Calculated properties

[r²SCAN+U] rhombohedral MnTi4(PO4)6 in R-3: net magnetization = 0.14 μ_B/atom
[r²SCAN+rVV10] monoclinic Fe2VTe3 in P2_1/m: closest interlayer contact distance = 3.91 Å
[HSE] wurtzite aluminium nitride, O_N (remark: shallow levels aren't counted): most positive stable charge state = 1 e, most negative thermodynamically stable charge state = -1 e
[r²SCAN with HSE06 band edges] monoclinic Zr(PO4)F in C2/c, Cl_O, on the 8f position with (x, y, z) = (0.16, 0.01, 0.41): ZPL energy for hole capture by the -1 charge state = 4.30 eV, lattice relaxation energy for hole capture by the -1 charge state = 1.47 eV, avg. phonon energy (h⁺ capture at q = -1) = 89 meV, Huang–Rhys factor (lower bound) for hole capture in the -1 charge state = 16.6, ΔEb (classical, nonradiative hole capture, q = -1) = 1.36 eV, peak photon energy emitted if hole capture by the -1 charge state is radiative = 2.83 eV
[r²SCAN] Li3AuS2 in Ibam, (011) surface, ending in half a plane of Li over S, from the bulk band edges: ionization energy = 5.23 eV
[r²SCAN] baddeleyite-type hafnium(IV) oxide, Al_Hf–Y_Hf pair: energy of the lowest-lying structure found with net charge -2 and pair distance 4.54 Å, referenced to the closest pair = 0.22 eV
[r²SCAN with HSE06 band edges] Ca3Ga2N4 in C2/c, Ga vacancy (remark: further charges may be stable): full width at half maximum of the emission band at room temperature for electron capture at charge -2 = 0.48 eV
[r²SCAN+rVV10] K3SmAs2S8 in C2/c, (11-1) surface, ending in K over half a plane of K and 3 S, from the bulk band edges (remark: 4f levels left out): electron affinity χ = 2.47 eV
[r²SCAN with HSE06 band edges] trigonal SrAs2O6 in P-31m, Si_As: full width at half maximum of the emission band at room temperature for electron capture at charge 0 = 0.75 eV
[r²SCAN+rVV10] orthorhombic osmium(IV) bromide(010) slab in Pbca, Br termination above Br and Os, from the bulk band edges: ionization energy = 6.16 eV
[r²SCAN with HSE06 band edges] cubic zirconium oxide sulfide in P2_13, Zr_i: number of unpaired electrons in the +4 charge state = 0.00, number of unpaired electrons in the +3 charge state = 1, number of unpaired electrons in the +2 charge state = 0.00, number of unpaired electrons in the +1 charge state = 1, number of unpaired electrons in the 0 charge state = 0.00
[r²SCAN on a learned potential's paths] gadolinium titanate pyrochlore, gadolinium vacancy diffusion, ion charge: 3, path: the easiest: diffusion energy barrier = 2.81 eV